Simulation summary

Compound & Case & Theory & Remark & Core-level O 1s binding energy (from the vacuum level of the adsorbate-free surface, calibrated to one measured line) [eV] & Core-level O 1s binding-energy shift (relative to the substrate's own line) [eV] \\
\hline
aminated monoclinic HfO2(001) slab with 3.8 NH2 and 3.8 OH per nm², both in bridge sites & surface O atom (bonded to 2 Hf, and to W of the adsorbate; 0.2 Å below the adsorbate-free surface's top heavy atom) beside reacted WF6 (split into F5H2NW (with NH2 from the slab, on Hf and O) and F (on Hf)), adsorption density 0.95 nm⁻² & HSE06 ΔSCF on r2SCAN+rVV10 geometries & its lab check passed, but had no case like this; the surface is metastable, as it has a lower form; other products may be lower & 535.20 & 0.50 \\